DFT results

Within r2SCAN+D3(BJ), monoclinic Ba₂CaLa₃Ge₃Sn₃ (C2) is found to have a formation energy of -0.77 eV/atom.
AgCu8 (R-3) was studied in HSE06 (remark: doubtful: it includes the strain energy of another functional's geometry), where its formation energy equals 0.05 eV/atom.
Within BEEF-vdW, hexagonal Sn₄InAlMn₆Zr (P6̄m2) (remark: doubtful: it includes the strain energy of another functional's geometry) is found to have a formation energy of -0.07 eV/atom.
rhombohedral Nb₂Ti₂C₃N (R3̄m) was studied in vdW-DF3-opt2 (remark: doubtful: it includes the strain energy of another functional's geometry), where its formation energy equals -1.07 eV/atom.